First-principles data

δ-ZnCl₂(100) surface, top Zn atom (originally bonded to 4 Cl) carrying 2 N2H4, 1.82 nm^2 surface supercell; r2SCAN+rVV10; Bader charge of the Zn atom: 1.17 e; total ligand charge from Bader analysis: 0.40 e; Zn atom outward displacement: 2.00 Å; d_min(Zn–surface): 2.26 Å; number of unbroken bonds between the Zn atom and the surface: 1
polar Pca2₁ phase of Hf₀.₅Zr₀.₅O₂ with 12.5 cat.% Y and 12.5 cat.% Nb, no applied stress, one SQS realization with cell contents Hf₁₂Zr₁₂Y₄Nb₄O₆₄; r2SCAN (remark: not checked against measurements); Hill average of the bulk modulus, K_H: 181 GPa; VRH shear modulus: 100 GPa
N on O's site in amorphous In2O3, at an O site originally bonded to In at 2.07 Å, In at 2.08 Å, In at 2.14 Å; r2SCAN (remark: a learned potential made the glass; not checked against measurements, and a related check on crystals missed; one site in one model); E(+1/-1) - E_VBM: 1.11 eV
perovskite CaTiO₃ with 6 Ti replaced by Sn in a supercell of 8 formula units, one quasirandom arrangement, vanishing stress tensor, sp. gr. P21, pseudocubic directions labeled so that a ≤ b ≤ c; LDA (remark: not checked against measurements; includes local shifts around the defects); average Ti polar off-centering along a: 0.079 Å; average polar shift of Ti in the b direction: 0.000 Å; c component of the average Ti polar displacement: 0.000 Å; ionic polarisation using formal charges: 3.8 μC/cm²
single Au adatom at a B-type step on Au(111); transition-state theory on r2SCAN+rVV10 (remark: this method missed its lab check on barriers; the prefactor is assumed, and may be tenfold off); exchange rate per path for step descent at 25 °C: 9.8e+06 s⁻¹; exchange rate per path for step descent at 100 °C: 1.1e+08 s⁻¹; exchange rate per path for step descent at 250 °C: 1.6e+09 s⁻¹; exchange rate per path for step descent at 400 °C: 7.1e+09 s⁻¹
OH-terminated amorphous Al₂O₃ (7.2 OH nm⁻²), MoO2Cl2 adsorbed on a full inhibitor layer of (diethylamino)trimethylsilane (bound by SiMe3(NEt2) + H* → SiC3H9* + C4H11N; 2.7 per nm²), less one molecule per cell,, A = 1.11 nm², P = 10 Pa; transition-state theory on r2SCAN+rVV10 (remark: not checked against measurements; one patch of a glass that a learned potential made; the slab has a lower form; with estimated vibrations); log10 of the equilibrium site occupancy (fraction of sites) by the intact molecule at 400 °C, neglecting reactions: -4.3
a-GaZnO (Ga:Zn = 1:5), Zn atom (neighbours O at 1.91, 2.01, 2.03 and 2.06 Å; nearest metal Zn at 2.74 Å; 5.19 Å from the defect) at an O vacancy (charge +1; the missing O was bonded to 4 Zn; nearest metals Zn at 1.6 Å, Zn at 2.1 Å, Zn at 2.7 Å, Zn at 2.7 Å and Ga at 3.2 Å); r2SCAN (remark: a learned potential made the glass; this form is never the stable one in HSE06); s-orbital spin population in the atom's PAW sphere: 0.002 electrons; l = 1 projected spin population in the atom's PAW augmentation sphere: 0.001 electrons; d component of the site-projected spin magnetisation (PAW sphere): 0.002 electrons
Si(100)(2×1) with 0.5 ML OH and 0.5 ML H paired on each dimer, with OH confined to one side of the row; r2SCAN ΔSCF on r2SCAN+rVV10 geometries; Si 2p3/2 core-electron binding energy (CEBE) in the slab interior at ~6 Å depth, referred to vacuum and anchored to one measured line: 103.57 eV
adlayer of NH₂ on silicon-terminated RhSi (011) of MnP prototype (lattice constants b < a < c), cell cross-section 1.58 nm^2; RPBE//rev-vdW-DF2 (remark: not checked against measurements; lies above a mixture of thinner and denser layers in rev-vdW-DF2); average formation energy per adsorbed species at 6.3 per square nanometre, relative to NH₃ and H₂ in the gas phase: -0.20 eV
gas-phase dissociation InCl3(PMe3)⁺ (in loosely held pieces) → InCl3 + PMe3⁺; ωB97M-V//ωB97X-D3(BJ) (remark: not checked against measurements); energy of dissociation at 0 K: 0.41 eV
OH-terminated amorphous InGaZnO₄ (6.9 OH nm⁻²), reaction HfCl4 → HfCl3* + Cl* at a full inhibitor layer of (dimethylamino)trimethylsilane (bound by SiMe3(NMe2) + H* → SiC3H9* + C2H7N; 3.4 per nm²), less one molecule per cell,, simulation cell cross-section 1.16 nm²; rev-vdW-DF2//r2SCAN+rVV10 (remark: not checked against measurements; from a constrained structure, not a true saddle; one patch of a glass that a learned potential made; the slab has a lower form; the top may be a constrained point on the way into the layer); E_TS relative to the separated reactants: -0.22 eV; shift of the transition-state energy by the inhibitor, inhibited less uninhibited surface, each at its best site: 1.29 eV
Ge-Si bond breaking by HF₂⁻(aq) in SiGe modeled as a Ge(SiH₃)F₂-SiH₃ cluster, 3 additional explicit water molecules, 1 M etchant, associative mechanism; r2SCAN-D4/SMD//B3LYP-D4 (remark: this method missed its lab check; B3LYP-D4 and ωB97M-V disagree, so the saddle may be misplaced; ωB97M-V's barriers for Ge and SiGe are far above those from measured etch rates); ΔG‡ at 25 °C (maximum rise in G from the reactants or any prior minimum): 129.0 kJ/mol; decadic logarithm of the Eyring–Polanyi rate per bond in s⁻¹ at 25 °C with etchant at 1 mol dm⁻³: -9.8
amorphous In-Ga-Zn oxide (In:Ga:Zn = 5:1:3), O atom (neighbours Zn at 1.88 Å (which has 4 O), Zn at 1.91 Å (4 O), In at 2.07 Å (5 O); 3.73 Å from the defect) at an O vacancy (charge 0; the missing O was bonded to 3 In; nearest metals In at 2.0 Å, Zn at 2.2 Å, In at 2.4 Å, In at 2.5 Å and In at 2.9 Å); LAK ΔSCF on r2SCAN geometries (remark: not checked against measurements; a learned potential made the glass; the structure isn't a minimum in HSE06; it may ionize in a larger cell); O 1s core-level binding energy shift relative to the O average in the defect-free film: -1.03 eV
chlorine transfer from CH₃Cl* to the Sc/Si-terminated ScSi(010) surface (c < a < b axis convention) to give CH₃* and Cl*; harmonic transition-state theory on optB88-vdW//rev-vdW-DF2 (remark: the same calculation in rev-vdW-DF2 missed its lab check on barriers); log10 of the reactive sticking coefficient at 300 °C: 0.0
gas-phase dissociative electron attachment e⁻ + Ir(C5Me5)(CO)2 → Ir(CO)2⁻ + C5Me5; r2SCAN-D4//ωB97X-D3(BJ) (remark: not checked against measurements); thermochemical threshold E_th(0 K): 1.82 eV
gaseous Rh(CO)(NH3)⁺, triplet, cation of: ammine(carbonyl)rhodium; r2SCAN-D4//ωB97X-D3(BJ) (remark: the singlet is spin-contaminated, so the true gap may differ much; a ground state's spin is unsure); relative electronic energy of the singlet (triplet = 0): 0.24 eV